Calculated properties

hexagonal intermetallic ZrPtGa in P-62c, geometry optimized at the r²SCAN level / DFT (r2SCAN) / ballistic conductance per unit area across the (0001) plane: 0.316 ×10¹⁵ S/m² / ballistic conductance per unit area across the (10-10) plane: 0.120 ×10¹⁵ S/m² / ballistic conductance per unit area across the (11-20) plane: 0.123 ×10¹⁵ S/m² / ballistic conductance per unit area across the (10-11) plane: 0.219 ×10¹⁵ S/m²